TiN(001)–monoclinic HfO2(010)–TiN(001) sandwich structure, Hf atom (bonded to 4 O at 1.94 to 2.08 Å and 1 F at 2.06 Å; bonded to the added F; 3.4 Å into the monoclinic HfO2(010) from the electrode's outer plane) at interstitial F (2.0 Å into the monoclinic HfO2(010) from the electrode's outer plane) in a stack | r²SCAN ΔSCF (remark: atoms' shifts narrowly missed their lab check; one small model of the interface; the stack has a lower, rebuilt form; includes a wider rearrangement of the stack; atoms move off their sites; a final state screened by an electron from the metal, up to 1 eV under the poorly screened one; the oxide's binding energies are probably too high) | difference of the Hf 4f binding energy from that of gaseous HfF4 (the solid's counted from the Fermi level, and the gas's from the vacuum level) -7.96 eV